compound; space group; system; method; remark; substitution energy E_sub [eV]
Mg₃Ir₂CuIn₃; P6̄2m, no. 189; calcium incorporated on the magnesium sublattice (Ca_{Mg}), sublattice concentration 1/9; AM05; doubtful: it includes the strain energy of another functional's geometry; -0.01
CaCu₂O₃; Pmmn, no. 59; antimony incorporated on the copper sublattice (Sb_{Cu}), sublattice concentration 1/16; SOGGA; doubtful: it includes the strain energy of another functional's geometry; -0.54